{"formula": "monoclinic zirconium dioxide", "sg": "P2₁/c", "case": "Y_Zr–N_O complex, charge +3, spin 1/2, on the O site with 3 Zr at a mean 2.09 Å, about C1 symmetry, nucleus: Zr with 7 O at 2.02 to 2.35 Å, 3.15 Å from the atom with the most spin", "xc": "DD-PBE0 on HSE06 geometries", "C_Q(⁹¹Zr) [MHz]": -38.1, "spin-up minus spin-down electron count in the atom's Voronoi cell [electrons]": 0.010}
{"formula": "ordered Hf₀.₅Zr₀.₅O₂", "sg": "Pc", "case": "Mg_Hf–C_O complex, polar orthorhombic phase, Hf and Zr in alternate (001) planes, charge -1, spin 1/2, on the O site with 2 Hf and 1 Zr at a mean 2.11 Å, about C1 symmetry, nucleus: Zr with 6 O at 2.06 to 2.44 Å and 1 C at 2.31 Å, 2.31 Å from the atom with the most spin", "xc": "PBEsol on HSE06 geometries", "C_Q(⁹¹Zr) [MHz]": 34.4, "spin-up minus spin-down electron count in the atom's Voronoi cell [electrons]": 0.053}